DFT results

[r2SCAN+rVV10] slab model of the orthorhombic Pca21 ZrO2 (011) surface (free-standing, 8 cation layers), polar axis: c, biaxial strain: -3%, adsorbates: none (remark: not checked against measurements): in-plane stress along the 5.12 Å cell edge in the bulk crystal at the same strain (tensile positive) = -12.80 GPa, normal stress in the film plane at 90° to the 5.12 Å cell edge for bulk material under identical strain (compression negative) = -10.58 GPa, in-plane shear stress along the 5.12 Å cell axis (absolute value, bulk reference at the same strain) = 0.00 GPa